Simulation summary

formula, space group, system, theory, remark, result
CsAuS, "Cmcm, No. 63", "arsenic substituting for sulfur, 1/8 substitution", TASK, -, total spin magnetic moment of the cell 0.998 Bohr magnetons; maximum atom-resolved spin moment 0.354 Bohr magnetons
Mg3Hg2STe4, "Cm, No. 8", -, hybrid DFT (HSE06), -, calculated band-gap energy 0.5 eV
YPt2Al, "R-3m, No. 166", -, SevenNet-l3i5 (machine-learned potential), without LO-TO splitting, highest phonon wavenumber at q = 0 (without LO–TO splitting) 310 cm^-1
Cd2SnGeP3As, "P1, No. 1", -, PET-OMat-S+D3(BJ) (machine-learned potential), -, G_H 30.21 GPa; Hill-averaged Young's modulus 78.18 GPa; Γ-point frequency of the computational cell's topmost phonon branch 361.8 cm^-1; ΔH_mix relative to Cd2Ge2P3As (C2) and Cd2Sn2P3As (C2) 1.342 meV atom⁻¹; polycrystalline Poisson's ratio ν (Hill average) 0.294; isotropic aggregate V_P 4.567 km s⁻¹
Ba2Sr3Pd, "Immm, No. 71", -, rMS-RPBEl, doubtful: it includes the strain energy of another functional's geometry, E_form -0.2 eV atom⁻¹
ZrMo2ReS8, "Pmm2, No. 25", -, DFT-LDA, -, DOS within ~0.4 eV of E_F 0.446 states/eV per atom
BaPdS2, "Cmcm, No. 63", "(110)-oriented surface, d_slab = 5.7 Å", DFT (r2SCAN), -, γ_surf 0.4 J/m2
MgScIr4Ga2, P4/mmm, "neutral Mg vacancy, 32-atom cell, from the pure elements", r²SCAN+SOC, -, formation energy E_f 2.8 eV
RuRhTe4, "P21/c, No. 14", "(001)-oriented surface, d_slab = 12.8 Å", DFT-LDA, -, work function Φ 4.8 eV
Sc3HfSn2C2, P3m1, "(11-20) surface, 6.7 Å film", optB88-vdW, -, calculated band-gap energy 0.0 eV
PbNbF6, "Fm-3m, No. 225", "(110)-oriented surface, d_slab = 9.4 Å", hybrid DFT (HSE06), "doubtful: a missing or small moment may come from starting with too little spin, or none", DOS within ~0.2 eV of E_F 0.608 states/eV per atom
CaPt7Sb2P2, I4/mmm, "neutral Sb vacancy, 24-atom cell, from the pure elements", DFT (r2SCAN), -, formation energy E_f 2.4 eV
BaPdSi3, "I4mm, No. 107", "(100)-oriented surface, d_slab = 6.6 Å", MS-PBEl, -, calculated band-gap energy 0.0 eV
ZnHg2SSe2, "Cmc21, No. 36", -, DFT (PBEsol), -, G_H 18.33 GPa; Hill-averaged Young's modulus 49.79 GPa; Γ-point frequency of the computational cell's topmost phonon branch 304.3 cm^-1; polycrystalline Poisson's ratio ν (Hill average) 0.358; isotropic aggregate V_P 3.399 km s⁻¹; transverse wave speed c_T in a polycrystalline solid 1.599 km s⁻¹
GaAl2N2As, "P1, No. 1", "neutral aluminum-on-arsenic antisite defect (site 2 of 2), relative to the pure elements, supercell of 24 atoms", hybrid DFT (HSE06), doubtful: it includes the strain energy of another functional's geometry, formation energy E_f 3.2 eV
Cu2SnTe3, Cm, "S substituting for Te (next to 3 Cu and 1 Sn), 1 in 15", mBEEF, -, DOS within ~0.4 eV of E_F 0.184 states/eV per atom
Ca3MgAg2, "P4/mmm, No. 123", -, DFT (r2SCAN), -, DOS within ~0.2 eV of E_F 0.776 states/eV per atom
Ru2Ni3AlSi4, "Cmmm, No. 65", -, DFT (PBEsol), -, E_form -0.6 eV atom⁻¹
Fe3As, "P63/mmc, No. 194", "(10-10)-oriented surface, d_slab = 4.3 Å", PBEsol+SOC, -, work function Φ 4.6 eV
Zr5Ru4Cu, "P4/mmm, No. 123", "(110)-oriented surface, d_slab = 4.6 Å", DFT (r2SCAN), -, γ_surf 1.9 J/m2
CaMgLa2, "P4mm, No. 99", "(110)-oriented surface, d_slab = 7.8 Å", DFT (r2SCAN), -, average nearest-neighbor distance 3.386 Å; vertical distance between the film's topmost and bottommost nuclei 5.441 Å; minimum distance between any two atoms 3.310 Å
MgScRhZn, "F-43m, No. 216", -, MACE-MPA-0 (machine-learned potential), -, E_form -0.5 eV atom⁻¹
PdIn, Pm-3m, "Na substituting for In, 1 in 16", DFT (r2SCAN), -, DOS within ~0.4 eV of E_F 0.334 states/eV per atom
Ti3Co2Pd2As4, "Pm, No. 6", "gold substituting for palladium (10-fold site), 1/6 substitution", DFT (PBEsol), -, DOS within ~0.4 eV of E_F 0.644 states/eV per atom
BaPd2P4, I4/mmm, "(100) surface, 6.8 Å film", DFT (r2SCAN), -, DOS within ~0.2 eV of E_F 0.202 states/eV per atom
KScTi2O6, "C2/c, No. 15", "(001)-oriented surface, d_slab = 5.9 Å", hybrid DFT (HSE06), -, ionization energy 6.7 eV
ZnCN2, "C2, No. 5", "germanium substituting for nitrogen, 1/16 substitution", hybrid DFT (HSE06), -, lattice parameter a 9.197 Å; lattice constant c 5.399 Å; mean dopant–nearest-neighbour distance 1.874 Å; relative change in mean atomic volume 6.044 %
Hf4ZrSe8Te2, -, two-dimensional structure, sX-LDA, -, electron affinity χ 5.3 eV
K2LiAs, "Cmcm, No. 63", "neutral arsenic vacancy, relative to the pure elements, supercell of 32 atoms", DFT-LDA, doubtful: it includes the strain energy of another functional's geometry, formation energy E_f 2.8 eV
beta-NiAl, -, "scandium substituting for nickel, 1/16 substitution", hybrid DFT (HSE06), -, substitution energy E_sub 2.5 eV
Sr3Mg2Au3Sn, "Amm2, No. 38", "(010)-oriented surface, d_slab = 13.5 Å", DFT (PBEsol), -, DOS within ~0.2 eV of E_F 0.652 states/eV per atom
PtPd6Ag, "Fm-3m, No. 225", "cadmium substituting for palladium, 1/24 substitution", DFT-LDA, -, DOS within ~0.4 eV of E_F 1.304 states/eV per atom